Calculated properties

GGA-PBEsol predicts that LiO₂ (lithium superoxide) [Pa-3, cubic] (at 5 GPa) has a density of states within about 0.4 eV of the Fermi level of 1.126 states/eV per atom.

HSE gives BN [F-43m] (+1.2% shear strain between [110] and [001]) a computed band gap of 5.78 eV. Measurements on unstrained BN (zincblende, F-43m) find a band gap of 6.4 eV (300 K, indirect).

r²SCAN0 predicts that Cu2HgHfS3Se [Cm] has a computed band gap of 2.33 eV.

CHGNet 0.3.0 (machine-learned potential) predicts that CoGe2 [Cmce] (+1% uniaxial strain along [100]) has a volume of 14.7 Å³/atom.

HSE gives LaSi₂ (lanthanum disilicide) [I4₁/amd, tetragonal] (on the lattice of YSi2) a computed band gap of 0.00 eV. Experimentally, unstrained LaSi2 (tetragonal, I41/amd) has a band gap of 0 eV (a metal, no gap).

GGA-PBEsol gives Cd₂UO₅ [C2/c, monoclinic] (+2% biaxial strain in the (001) plane) a volume of 14.6 Å³/atom.

r²SCAN gives P₃Se₂S₂ [C2/m, monoclinic] a volume of 22.7 Å³/atom.

HSE gives Ag₂SiO₃ (silver metasilicate) [P2₁2₁2₁, orthorhombic] (+1.6% uniaxial strain along [010], other dimensions held) a computed band gap of 2.09 eV.

r²SCAN gives SnSi₄ [I4₁/amd, tetragonal] a density of 3.374 g/cm³, a mean distance to the nearest neighbour of 2.420 Å, a lattice constant a of 3.997 Å, a lattice constant c of 28.48 Å and a mean distance from the Sn site to its 4 nearest neighbours of 2.555 Å.

HSE predicts that ZnCu₂SiSSe₃ [Cm, monoclinic] (Cm order with 50% unlike pairs) has a volume of 20.7 Å³/atom.

MACE-MPA-0 (machine-learned potential) predicts that InHf₃ [P6₃/mmc, hexagonal] has an elastic constant C44 of 51.53 GPa, a Poisson's ratio (Hill average) of 0.325, a longitudinal speed of sound in a polycrystal of 3.727 km/s, a transverse speed of sound in a polycrystal of 1.898 km/s and an elastic Debye temperature of 226.2 K.

GW (G0W0@PBE) predicts that MnRu [Pm-3m] has a computed band gap of 0.00 eV.

r²SCAN gives TiTa₂Sr₃O₉ [P-3m1, trigonal] a bulk modulus of 188 GPa.

GGA-PBEsol predicts that Ga₂CdZn₃N₂O₄ [P1, triclinic] has a hole mass (harmonic mean over directions) of 0.439 m_e.

r²SCAN predicts that La3Ni4Ga2 [C2/m] has a lattice constant a of 10.25 Å, a lattice constant b of 4.218 Å, a lattice constant c of 8.212 Å, a density of 7.480 g/cm³, a mean distance to the nearest neighbour of 2.595 Å and a β of the conventional cell of 98.54 °.

rigid-ion Morse (force field) gives ilmenite-type magnesium metagermanate [R-3, rhombohedral] (-1% uniaxial strain along [0001]) an energy relative to the unstrained cell of 0.855 meV/atom and a uniaxial stress, positive in tension of -2.776 GPa.

HSE06+D3 gives CI₃F₃Si [C2/m, monoclinic] (remark: doubtful) a hole mass (harmonic mean over directions) of 1.592 m_e.

PBEsol+DMFT predicts that RhPt₄CrP [P4/mmm, tetragonal] has a largest lasting moment of a d shell in the paramagnet of 3.240 μB and a largest instantaneous moment of a d shell of 3.554 μB.

r²SCAN predicts that GaLu₂Si₂ [Immm, orthorhombic] has a density of states within about 0.2 eV of the Fermi level of 0.384 states/eV per atom.

DFT-LDA gives FeCoRuGe [P3m1] (P3m1 order with 33% unlike pairs) (remark: doubtful: it includes the strain energy of another functional's geometry) an energy of formation of -0.08 eV/atom.

DFT-LDA predicts that Mn₂NpGe₂ [I4/mmm, tetragonal] (remark: not the ground state) has a net moment of 1.39 μB/atom.

DFT-LDA predicts that Cd₅S₄Te [I-4, tetragonal] has a mean electron mass of 0.10 m_e.

PBEsol+DMFT gives CoScC₂ [P4/nmm, tetragonal] a largest lasting moment of a d shell in the paramagnet of 0.071 μB, a largest instantaneous moment of a d shell of 1.417 μB and a mass enhancement of the quasiparticles of 1.189.

r²SCAN predicts that NiAu2 [Cmcm] (remark: doubtful: two programs disagree under PBEsol) has a lattice constant b of 12.08 Å and a lattice constant c of 4.078 Å.

HSE06@PBE predicts that Al₂Ga₃InN₆ [R3, rhombohedral] (-2% biaxial strain in the (11-20) plane) has a computed band gap of 3.34 eV.

SOGGA gives Mn8CoNi3Al4 [P-43m] (remark: doubtful) a net moment of 0.41 μB/atom.

GGA-PBEsol predicts that FeTiN [P4/nmm, tetragonal] (spins parallel) has a lattice constant a of 2.931 Å, a lattice constant c of 7.008 Å, a density of 6.494 g/cm³ and a mean distance to the nearest neighbour of 1.976 Å.

r²SCAN gives In₂Sr₃O₆ [I4/mmm, tetragonal] (+1.5% biaxial strain in the (001) plane) a lattice constant a of 4.188 Å, a lattice constant c of 20.23 Å, a density of 5.506 g/cm³, a mean distance to the nearest neighbour of 2.193 Å, a shortest distance from O to its first shell of neighbours of 2.061 Å and a longest distance from O to its first shell of neighbours of 2.128 Å.

GGA-PBEsol gives Co₂YSb₂ [I4/mmm, tetragonal] a volume of 18.7 Å³/atom.

SevenNet-0 (machine-learned potential) predicts that ZnHg₂Se₂Te [I-4m2, tetragonal] has a bulk modulus of 42 GPa.

GGA-PBEsol predicts that LiHS (lithium hydrosulfide) [Pmc2₁, orthorhombic] has a lowest optical phonon at the zone centre (negative if imaginary) of 41.61 cm⁻¹, a mean electronic relative permittivity of 3.283 and a long-wavelength refractive index (mean over directions) of 1.812.

WC gives SnTi₃ [Pm-3m, cubic] (+1.6% biaxial strain in the (001) plane) (remark: doubtful: the average over energy may be far from the value at the Fermi level itself, and can even change the other way) a density of states within about 0.2 eV of the Fermi level of 1.479 states/eV per atom.